DFT results

Task: estimate the DFT (r2SCAN) result for V6CrGe in Amm2.
Answer: Re(ε) at 633 nm 0.06 and imaginary part of the dielectric function at 633 nm 27

Q: What does DFT (r2SCAN) give for Nb6Mo5Al in Immm?
A: The K0 is 210 GPa.

Task: estimate the DFT (r2SCAN) result for Rh6SnSb in Fm-3m.
Answer: reflectivity (450 nm) 66 %, reflectivity (550 nm) 63 %, reflectivity (633 nm) 62 % and reflectivity (650 nm) 63 %

Task: estimate the r2SCAN+SOC result for CoIr3 in Cmmm.
Answer: magnetic anisotropy energy density 7.71 MJ/m³ and MAE 2.6 meV per magnetic atom